First-principles data

- first transition state in the aqueous cleavage of the Si-H bond of SiH2(OH)-H by F⁻, 3 further explicit waters, etchant at 1 mol/L, associative path; at this point: Si-F forms: ωB97M-V/SMD//B3LYP-D4 Wiberg bond index of the Si–H bond to the leaving group 0.85, intrinsic atomic orbital (IAO) charge on the Si center 1.04 e, q_IAO(leaving H) -0.25 e, Wiberg bond index of the forming Si–F bond 0.18
- second intermediate in the aqueous cleavage of the Si-H bond of SiF3-H by OH⁻ with N(CH3)4⁺, 3 further explicit waters, etchant at 1 mol/L, its parts already together, associative path; at this point: adduct: ωB97M-V/SMD//B3LYP-D4 Wiberg bond index of the Si–H bond to the leaving group 0.77, intrinsic atomic orbital (IAO) charge on the Si center 1.72 e, q_IAO(leaving H) -0.33 e
- the intermediate in the aqueous oxidation of the Si-H bond of Si(OH)3-H by H2O2 with HCl, 3 further explicit waters, etchant at 1 mol/L, its parts already together, multistep oxidation; at this point: adduct: ωB97M-V/SMD//B3LYP-D4 Wiberg bond index of the Si–H bond to the leaving group 0.81, intrinsic atomic orbital (IAO) charge on the Si center 1.64 e, q_IAO(leaving H) -0.23 e
- second transition state in the aqueous cleavage of the Si-H bond of Si(OSiH3)2(SiH3)-H (a cluster model of silicon's native oxide) by HF with H3O⁺, 3 further explicit waters, etchant at 1 mol/L, its parts already together, associative path; at this point: Si-H breaks and H transfer: ωB97M-V/SMD//B3LYP-D4 Wiberg bond index of the Si–H bond to the leaving group 0.39, intrinsic atomic orbital (IAO) charge on the Si center 1.41 e, q_IAO(leaving H) -0.29 e